Computed values

HSE06 predicts that tetragonal Ag₂Cu₂O₃(101) surface (space group I4₁/amd, No. 141) (terminated by O over Ag₃Cu, from the bulk band edges) has an electron affinity of 3.4 eV.
r²SCAN with HSE06 band edges gives a Si substitutional on Al in orthorhombic BaAl₄S₇ (space group Pmn2₁, No. 31) (4b position, fractional coordinates 0.12, 0.67, 0.4) a unpaired electrons (charge +1) of 0.00, a unpaired electrons (charge 0) of 1 and a unpaired electrons (charge -1) of 0.00.
r²SCAN+U predicts that tetragonal WMo₂O₆(001) surface (space group P4₂/mnm, No. 136) (terminated by Mo over 2 O, from the bulk band edges) has an electron affinity of 2.2 eV.
HSE06 predicts that Ge on Al's site next to Ti on Al's site in alpha-Al2O3 (space group R-3c) has a binding energy (positive if they attract) (Fermi level at the valence band's top) of -0.37 eV, a binding energy (positive if they attract) (Fermi level at mid-gap) of 0.07 eV and a binding energy (positive if they attract) (between neutral defects) of 0.21 eV.
r2SCAN predicts that F on O's site next to Ga on Mg's site in MgO (space group Fm-3m) has a metastable transition level above valence band (+2/+1) of 3.99 eV and a metastable transition level above valence band (+1/0) of 3.80 eV.
HSE06 predicts that the (0001) surface of CaMnTeO6 (space group P312) (ending in half a plane of Ca over 3 O, from the bulk band edges) has an ionization potential of 6.1 eV.
r2SCAN gives BaSiF6 (space group R-3m) a nearest neighbours (Si–F) of 1.69 Å and a nearest neighbours (Ba–F) of 2.79 Å.
r2SCAN gives the random-alloy phase of LaGdO₃ (space group P3̄m1, No. 164) a volume of 15 Å³ per atom.